Calculated properties

According to r²SCAN, LiNiGaAl in F-43m (spin-orbit: if heavy) has a r2SCAN resistivity of a square wire of width 8 nm at 300 K, including any spin-orbit correction of 15.6 micro-ohm cm.

According to r²SCAN, LaSbSiO6 in P-31c has a lattice thermal conductivity along the a axis at 300 K from the Boltzmann transport equation with r2SCAN of 8.97 W/(m K), a κ_ph(300 K) parallel to b from the Peierls–Boltzmann equation at the r²SCAN level of 8.97 W/(m K), a r2SCAN BTE lattice thermal conductivity along c at 300 K of 6.32 W/(m K), a r2SCAN BTE mean free path Λ_50 at 50% thermal conductivity accumulation at 300 K of 23.7 nm, an average lattice thermal conductivity κ_L at 300 K without isotope scattering (Boltzmann transport equation, r2SCAN) of 8.11 W/(m K) and a proportion of heat-carrying phonon scattering due to four-phonon interactions in an r2SCAN BTE calculation at 300 K of 3.4 %.

At the r²SCAN+U level, CrMoO3 in R-3 shows a bulk modulus B_0 of 214 GPa.

At the HSE06 level, Ga4Hf3Sn2O16 in C2/m shows a theoretical VBM–CBM gap of 4.53 eV.

According to r²SCAN+U, WSi2O6 in C2/c has a density of 5.02 g cm⁻³ and a decomposition energy (negative if stable) of 84 meV/atom.

At the r²SCAN level, the (1 2 1) surface plane of SmNiB4 in Pbam (spin polarisation off) shows a work function φ of 3.68 eV.

At the r²SCAN+U level, lithium nickel oxide in P2_1/c shows a shear elastic modulus of 97 GPa and a Young's modulus E of 235 GPa.

According to r²SCAN+rVV10, magnesium telluride in Pnnm has a shear elastic modulus of 11.3 GPa and a Young's modulus E of 29.1 GPa.